r2SCAN gives MgLaGa2Al (I-4m2) a density of states within about 0.2 eV of the Fermi level of 0.464 states/eV per atom. PBEsol gives Al5 Co4 Ti1 (P4/mmm, No. 123) a lattice constant a of 2.810 Å and a lattice constant c of 15.38 Å. HSE06+D3 predicts that SnTeS4 (C2/m) has a calculated band gap of 1.21 eV. SevenNet-l3i5 (machine-learned potential) predicts that silver substituting for zinc (Ag_Zn) in Ca1 Sc1 Zn4 (F4̄3m, No. 216) (1 out of 16) has a substitution energy of 0.00 eV. r2SCAN predicts that the (100) surface of Ba2 O1 (P4/nmm, No. 129) (5.1-Å-thick slab) has a density of states within about 0.2 eV of the Fermi level of 1.087 states/eV per atom. HISS predicts that the (110) surface of K2SnBr4 (C2/m) (8.1 Å film) has a calculated smallest direct gap of 4.199 eV. r2SCAN predicts that Ag2 Al1 Pd2 (I4/mmm, No. 139) has a calculated band gap of 0.00 eV. r2SCAN predicts that germanium substituting for arsenic (Ge_As) in As1 Ga1 Pt5 (P4/mmm, No. 123) (1 out of 4) has a lattice constant a of 3.950 Å, a lattice constant c of 7.045 Å, a mean distance from the doped site to its 8 nearest neighbours of 2.523 Å and a change in volume per atom of -0.256 %. r2SCAN+D3(BJ) predicts that W substituting for Mo (next to 5 Se and 1 Te) in NbMo3Se7Te (P1) (1 in 6) has a density of states within about 0.4 eV of the Fermi level of 0.356 states/eV per atom. HSE06 gives a neutral Ag vacancy (site 2 of 4) in Ag5Cu3 (Cm) (32-atom cell) a density of states within about 0.4 eV of the Fermi level of 0.231 states/eV per atom. optB88-vdW predicts that silver substituting for arsenic (Ag_As) (6-fold site) in monoclinic diarsenic tritelluride (1 out of 12) (remark: doubtful: it includes the strain energy of another functional's geometry) has a substitution energy of 0.51 eV. PBEsol gives indium substituting for gallium (In_Ga) (site 2 of 2) in Cu1 Ga2 Rh4 Zn1 (P4/mmm, No. 123) (1 out of 8) a density of states within about 0.4 eV of the Fermi level of 0.651 states/eV per atom. HSE06 predicts that the (101̄0) surface of Au3 Ca4 Rh1 (R3̄m, No. 166) (7.2-Å-thick slab) has a calculated band gap of 0.00 eV. PBEsol gives As1 Mg4 N1 Sb1 (Cmcm, No. 63) a calculated band gap of 0.00 eV. vdW-DF3-opt2 gives a neutral zirconium vacancy defect (Vac_Zr) in ordered ZrGe₁.₅Si₀.₅N₄ (Imm2, No. 44) (cell size N_atoms = 28) a calculated widest gap near the Fermi level of 0.249 eV and a calculated gap between filled and empty levels of 0.000 eV. r2SCAN predicts that niobium substituting for tellurium (Nb_Te) in Fr4 O5 Te1 (I4, No. 79) (1 out of 4) (remark: doubtful: the cell's symmetry or starting geometry may have kept it from a lower structure) has a largest spin moment on one atom of 0.259 μB. r2SCAN+rVV10 gives a sheet of Hf2Sn2PtSe10 (Cm) (1 layer) a mean distance to the nearest neighbour of 2.614 Å, a height between the outermost atoms of 3.250 Å, a lattice constant a of 3.774 Å and a lattice constant b of 32.18 Å. r2SCAN+D3(BJ) gives Sr2TiO3F2 (P4/nmm) a hole mass (harmonic mean over directions) of 1.466 m_e. r2SCAN gives a neutral zirconium vacancy defect (Vac_Zr) (14-fold site) in O1 Zr4 (R3̄, No. 148) (cell size N_atoms = 30) a mean outward shift of the defect site's first shell of neighbours of 0.141 Å and a largest shift of a host atom of 0.161 Å. PBEsol predicts that the (001) surface of dilead trioxide (Pnma, No. 62) (5.9-Å-thick slab) has a surface energy of 0.39 J/m2. r2SCAN gives the (100) surface of O8 Si1 Ti2 Zr1 (Cmmm, No. 65) (9.5-Å-thick slab) a surface energy of 1.16 J/m2. r2SCAN+SOC gives Mg4IrCu (I422) a density of states within about 0.4 eV of the Fermi level of 0.262 states/eV per atom. HSE06 gives neutral nitrogen in an interstitial position (Nᵢ) in Ag1 Pt3 (P6̄m2, No. 187) (cell size N_atoms = 36) a density of states within about 0.4 eV of the Fermi level of 0.660 states/eV per atom. PBEsol predicts that the (010) surface of Ca3 Pd2 Sn3 (C2/m, No. 12) (11.5-Å-thick slab) has a mean distance to the nearest neighbour of 2.804 Å, a distance between the film's outermost nuclei of 9.479 Å and a shortest distance between two atoms of 2.608 Å.